Calculated properties

r²SCAN+rVV10 run on La6ZnSb15 in Imm2 finished: atomic volume = 29.9 Å3/atom